First-principles data

[DFT (r2SCAN)] Ca3Ni7B2 [R-3m]: formation energy = -0.32 eV per atom
[hybrid DFT (HSE06)] AgCuIn₂S₄ [I4̄2m]: formation energy = -0.59 eV per atom